Calculations on Sr2Rh5B2 (R-3m) with DFT-r2SCAN yield a states at the Fermi level of 0.62 per eV per atom.
Calculations on Ce3Hf2ZrP6 (C2/m) with DFT-r2SCAN yield a states at the Fermi level of 0.70 per eV per atom.
Calculations on VW₅Al₂ (P4̄m2, #115) with DFT-r2SCAN yield a states at the Fermi level of 0.32 per eV per atom.
With DFT-r2SCAN, we obtain for ZrTi₆Sn₆ (P6/mmm, #191) a states at the Fermi level of 0.47 per eV per atom.
With DFT-r2SCAN, we obtain for Ca₄In₃Ga (P4/mmm, #123) a states at the Fermi level of 0.41 per eV per atom.
With r2SCAN+rVV10, we obtain for 1T-CrS₂ a states at the Fermi level of 0.52 per eV per atom.
With DFT-r2SCAN, we obtain for Ba₂Pt₆GeAs (R3̄m, #166) a states at the Fermi level of 0.40 per eV per atom.
With DFT-r2SCAN, we obtain for IrIn₆ (P4/mmm, #123) a states at the Fermi level of 0.42 per eV per atom.
With DFT-r2SCAN, we obtain for LaCu₄Ga₆ (P6̄m2, #187) a states at the Fermi level of 0.33 per eV per atom.
With DFT-r2SCAN, we obtain for HfCrB₄ (Pbam, #55) a states at the Fermi level of 0.27 per eV per atom.
With DFT-r2SCAN, we obtain for Ta₂Co₃Ni₃ (Pmmm, #47) a states at the Fermi level of 0.53 per eV per atom.
With DFT-r2SCAN, we obtain for Sr₂Cu₃Ga₅ (Ibam, #72) a states at the Fermi level of 0.37 per eV per atom.